Compound; Symmetry; Functional; Result
AlTe; Fm-3m; DFT (PBEsol); volume per atom 24 Å^3/atom
ordered Mg0.4Cd0.4Zn0.2Se; I-4m2, no. 119; PET-MAD-S 1.6 (machine-learned potential); bulk modulus 50 GPa
CsKSe; P42/mmc; HSE06 hybrid DFT; "calculated lowest direct bandgap 2.615 eV; harmonic average of the effective mass of holes over crystal directions 1.882 m₀"
MgAg2GeSe4; I-42m; HSE06 hybrid DFT; formation energy per atom -0.6 eV/atom